Computed values

HISS gives the monoclinic Sc6Ge2PTe3(010) surface (C2/m, No. 12) (17.7 Å slab) an electron work function of 3.90 eV.